Computed values

* Au in Fm-3m, +1.2% [110] uniaxial strain: MS1 (remark: doubtful: the k-mesh, or the interpolation on it, may be too coarse) E_strained − E_unstrained -0.578 meV per atom, stress along the uniaxial loading direction (positive for tension) -0.509 GPa
* Y3Ni2Ag3 in P-62m, -1% equibiaxial strain in (0001): DFT (PBEsol) E_strained − E_unstrained 1.626 meV per atom, average in-plane stress (σ_xx + σ_yy)/2 (tensile > 0) -1.299 GPa
* Nb3WTi2C6 in P-3m1: r2SCAN meta-GGA electronic DOS in a window of about ±0.4 eV centered on the Fermi energy 0.341 states/eV per atom
* Zr2PdMn3Al2 in P3m1, +1.6% biaxial strain in the (10-10) plane: HSE06 hybrid DFT calculated E_g 0.00 eV
* D024 TiPt3 in P63/mmc, +1% biaxial strain in the (10-10) plane: r2SCAN meta-GGA calculated E_g 0.00 eV
* Mo4SiGe in Pmc2_1: DFT (PBEsol) Debye temperature from elastic constants 349.6 K
* YAu4Ag2 in I4/mmm, +2% biaxial strain in the (001) plane: PET-MAD-S 1.6 (machine-learned potential) E_strained − E_unstrained 8.101 meV per atom, average in-plane stress (σ_xx + σ_yy)/2 (tensile > 0) 3.392 GPa
* HfFeRhAl in F-43m: MACE-MPA-0 (machine-learned potential) polycrystalline longitudinal elastic wave velocity v_l 5.399 km/s, polycrystalline transverse sound velocity 2.991 km/s, Debye temperature from elastic constants 406.3 K
* GeCl3 in R-3, at 2 GPa: GW (G₀W₀@HSE06) calculated E_g 6.81 eV
* Cd2SnSiP4 in I-4: HSE06 hybrid DFT calculated E_g 2.02 eV
* Ca2MgNi4Ga3 in P-4m2, on the lattice of Ca2MgNi4Al3: r2SCAN meta-GGA electronic DOS in a window of about ±0.2 eV centered on the Fermi energy 0.578 states/eV per atom
* Ge5S2Se4Te4 in P3m1: r2SCAN+D3(BJ) electronic DOS in a window of about ±0.4 eV centered on the Fermi energy 0.421 states/eV per atom
* Gd2S2Te in P-3m1, lattice parameters set to Ac2S2Te values: PBEsol+U+SOC highest spin moment of any atom 6.843 μ_B, max. abs. orbital moment on a single atom 0.007 μ_B
* PbPtO3 in Cmcm: MACE-MPA-0+D3(BJ) (machine-learned potential) ΔH_f -0.93 eV atom⁻¹
* PbZnSe2 in I-42d: DFT (PBEsol) average volume per atom 25.6 Å³ per atom
* Ga2AlN3 in C222: PET-OMat-S (machine-learned potential) Debye temperature from elastic constants 690.0 K
* AgCa2GaTe4 in I-42m: MACE-MPA-0 (machine-learned potential) average volume per atom 38.6 Å³ per atom
* K2AgBr7 in I4/mmm: LAK calculated E_g 0.66 eV
* C6H8N2Se2 in P2_1/c: DFT-LDA (remark: doubtful: it includes the strain energy of another functional's geometry) ΔH_f -0.06 eV atom⁻¹
* MgCu2TiS4 in I-4: HSE06 hybrid DFT average volume per atom 19.8 Å³ per atom
* Ba5Bi2OSe in P4/mmm: DFT-LDA CBM effective mass 0.17 m_0
* α-CF4 in C2/c, at 2 GPa: PBEsol+D3(BJ) (remark: doubtful) reciprocal of the direction-averaged inverse hole effective mass 7.539 m_0
* C4Cl2F6Te in C2/c: optB88-vdW calculated E_g 2.97 eV
* Li2GeI4 in I4/mmm: BEEF-vdW CBM effective mass 0.19 m_0